Formula; Symmetry; System; Theory; Remark; Result
Al2 Gd1 O6 Yb1; P-3m1, trigonal; at 5 GPa; MACE-MPA-0+D3(BJ) (machine-learned potential); -; cell volume per atom 11.6 Å³/atom
ordered Hf0.25Zr0.75O2; Amm2, orthorhombic; -; PBEsol; -; calculated band gap 4.07 eV
β-CoAl; -; -; PBE; -; cell volume per atom 11.7 Å³/atom
Al7 As3 In1 P5; Cm, monoclinic; -; PBEsol; doubtful: it includes the strain energy of another functional's geometry; E_f -0.47 eV/atom
Al1 As3 Ga2; I-4m2, tetragonal; -; MACE-MPA-0 (machine-learned potential); -; min. optical phonon freq. at Γ (imag. as negative) 76.77 cm⁻¹
Be1 O4 Se1; I-4, tetragonal; -; MACE-MPA-0 (machine-learned potential); -; cell volume per atom 13.6 Å³/atom
ZrAl; P4/mmm; -; r2SCAN; -; "mean density of states in a window of roughly ±0.2 eV centred on EF 0.679 states/eV per atom; average electron speed at the Fermi level 5.262 10⁵ m/s"
monoclinic Ag2Te; -; +1.5% (001) biaxial strain; r2SCAN; -; "mean density of states in a window of roughly ±0.4 eV centred on EF 0.136 states/eV per atom; energy relative to the unstrained structure 2.317 meV per atom; average in-plane normal stress (+ tensile, − compressive) 1.052 GPa"
GaInPSb; Pmm2; +1% biaxial strain in the (001) plane; PBE; -; min. optical phonon freq. at Γ (imag. as negative) 56.63 cm⁻¹
Mo1 S2 Te2 W1; P-6m2, hexagonal; applied [11-20]–[0001] shear of +0.75%; PBE+D3(BJ); -; calculated band gap 0.00 eV
Li2 O3 S1; Cc, monoclinic; -; MACE-MPA-0 (machine-learned potential); -; min. optical phonon freq. at Γ (imag. as negative) 99.62 cm⁻¹
TaW6; I4/mmm; +1.5% biaxial strain in the (001) plane; GFN1-xTB (tight binding); -; cell volume per atom 17.0 Å³/atom
Hf1 Mg1 O3; P4mm, tetragonal; constrained to the MgTiO3 lattice; GW (G0W0@PBE); -; calculated direct gap Eg,dir 3.887 eV
Al5 N6 Sc1; R32, rhombohedral; -; LDA; doubtful: it includes the strain energy of another functional's geometry; E_f -1.73 eV/atom
Br1 Cu1 Mg1 P1; P4/mmm, tetragonal; -; PBE; -; "mean density of states in a window of roughly ±0.2 eV centred on EF 0.623 states/eV per atom; average electron speed at the Fermi level 4.124 10⁵ m/s"
KLaHfNbO6; F-43m; at 2.5 GPa; PET-OMat-S (machine-learned potential); -; cell volume per atom 13.6 Å³/atom